Calculated properties

Q: What does DD-PBE0 give for AlIrS [Pmn2_1, no. 31] (lattice parameters set to IrGaS values)?
A: The theoretical VBM–CBM gap is 0.90 eV.

Task: estimate the BLYP result for Cu4InSc [F-43m, no. 216].
Answer: cell volume per atom 15.7 Å3/atom

Q: What does vdW-DF3-opt1 give for BMgRh3 [Pm-3m, no. 221] (remark: without LO-TO splitting)?
A: The maximum zone-center phonon frequency (no LO-TO splitting) is 591 cm-1.

Task: estimate the vdW-DF3-opt1 result for GaI4Y [C2/m, no. 12] (remark: without LO-TO splitting).
Answer: maximum zone-center phonon frequency (no LO-TO splitting) 177 cm-1